Calculated properties

Experimentally, Ti0.50Nb0.25Mo0.25 (alloy, Im-3m) has a superconducting temperature of 4.3 K (annealed 1100 C, quenched, cold drawn 99.9%; nominal composition). When Ti2NbMo in Imm2 is calculated with anisotropic Eliashberg theory in r2SCAN, the superconducting transition temperature from anisotropic Eliashberg theory with the r2SCAN functional is 13.3 K.